Simulation summary

crystal & space group & measured & functional & remark & enthalpy of formation [eV/atom] \\
\hline
Eu2SSe & R-3m & - & PBE & - & -2.11 \\
fluorite magnesium fluoride & - & MgF2 (sellaite, P42/mnm): formation enthalpy = -1102 kJ/mol (298 K) & PBE & - & -3.39 \\
Pb2SnSeTe2 & Cm & - & PBEsol & - & -0.38 \\
YTiO3 & R3c & - & r2SCAN & doubtful: it includes the strain energy of another functional's geometry & -3.47 \\
TiNbCSi & R3m & - & LDA & - & -0.68 \\
FeNiBr4 & C2/m & - & rev-vdW-DF2 & - & -0.61 \\
PbSiGe2 & F-43m & - & LDA & doubtful: it includes the strain energy of another functional's geometry & 0.26 \\
YAl3O6 & C2/m & - & PBEsol & doubtful: it includes the strain energy of another functional's geometry & -3.14 \\
Ba3Mg2Hf3Sb10 & Amm2 & - & PET-OMat-S (machine-learned potential) & - & -0.38 \\
ScGeBi3Te7 & P3m1 & - & r2SCAN+rVV10 & - & -0.46 \\
Zr2V & P-6m2 & - & r2SCAN & doubtful: it includes the strain energy of another functional's geometry & 0.28 \\
In2ZrN2S2 & P-6m2 & - & PBE & - & -0.37 \\
WMoO6 & P4mm & - & LDA & - & -2.34 \\
Ba2SiGeF12 & C2/m & - & PBEsol & - & -3.32 \\
HfVNi2 & P4/mmm & - & PBE & doubtful: it includes the strain energy of another functional's geometry & -0.18 \\
LiLa2ZnTl2 & P-6m2 & - & WC & doubtful: it includes the strain energy of another functional's geometry & -0.30 \\